Computed values

At the r2SCAN level, a neutral iron vacancy defect in TiFe$_{4}$Zn in F$\bar{4}$3m, #216 (calculated in a cell of 24 atoms) (remark: doubtful) shows an avg. 1NN radial relaxation around the defect (+ outward, − inward) of -0.140 Å and a maximum change in position of a host atom of 0.194 Å.
According to r2SCAN+D3(BJ), Y3Pd2 in P4/mbm has a density of states N(E) averaged over approximately E$_{F}$ ± 0.2 eV of 0.809 states/eV per atom.
At the rev-vdW-DF2 level, Mo$_{2}$Sn$_{2}$SeS$_{7}$ in Pm, #6 shows a formation energy of -0.44 eV/atom.
At the HSE06 level, a Hg-for-Cu substitution in YCuSnS3 in Ama2, No. 40 (1 in 6) shows a theoretical energy gap between occupied and unoccupied states of 0.000 eV.
According to r2SCAN, titanium incorporated on the zirconium sublattice (8-fold site) in Zr$_{5}$Ir$_{3}$ in P6$_{3}$/mcm, #193 (site fraction 1/20) has a lattice parameter a of 8.029 Å, a lattice constant c of 5.479 Å, an avg. dopant–NN distance (8 neighbors) of 2.744 Å and an atomic volume change ΔΩ/Ω$_{0}$ of -0.961 %.
At the PBEsol level, ZnCd$_{3}$Hg$_{6}$S$_{2}$Te$_{8}$ in Cm, #8 shows an average volume per atom of 31.8 Å3/atom.
At the HSE06 level, Cs$_{2}$PtIClBr$_{2}$ in Pm, #6 shows a theoretical E$_{g}$ of 2.92 eV.
At the PBEsol level, TiIrGe in P$\bar{6}$2m, #189 shows a formation energy of -0.74 eV/atom.
According to rev-vdW-DF2, a neutral silicon vacancy defect (site 4 of 7) in Sn$_{5}$Si$_{7}$ in Pmm2, #25 (calculated in a cell of 24 atoms) has a total magnetization of the cell of 0.001 μB and a largest local magnetic moment (spin contribution) of 0.000 μB.
At the PBEsol+DMFT level, the (100) facet of Mn$_{5}$Ge in Cmmm, #65 (5.6 Å thin film) shows a largest long-lived d-shell local moment in the paramagnetic state of 3.329 μB and a largest unscreened (instantaneous) d-shell local moment of 3.526 μB.
At the PET-MAD-S 1.6 (machine-learned potential) level, LaRh$_{4}$In$_{6}$ in I$\bar{4}$2m, #121 shows a formation energy of -0.53 eV/atom.
According to PBEsol, the (110) facet of Y$_{2}$NiZn in Fm$\bar{3}$m, #225 (9.7 Å thin film) has a surface energy σ of 1.11 J/m².